VMnRu [No. 107] by r2SCAN -> interband ε2 at 0.5 eV 32, interband ε2 at 0.75 eV 30, interband ε2 at 1 eV 27, interband ε2 at 1.25 eV 34, interband ε2 at 1.5 eV 39, interband ε2 at 2 eV 37
NbVB3 [Cmcm] by r2SCAN -> interband ε2 at 0.5 eV 92, interband ε2 at 0.75 eV 65, interband ε2 at 1 eV 43, interband ε2 at 1.25 eV 29, interband ε2 at 1.5 eV 27, interband ε2 at 2 eV 22
Ti6IrPt [Pm-3] by r2SCAN -> interband ε2 at 3 eV 11, interband ε2 at 5 eV 9.4
Mg₆Ag₂Ga [No. 71] by r2SCAN -> interband ε2 at 0.5 eV 145, interband ε2 at 0.75 eV 97, interband ε2 at 1 eV 73, interband ε2 at 1.25 eV 48, interband ε2 at 1.5 eV 35, interband ε2 at 2 eV 16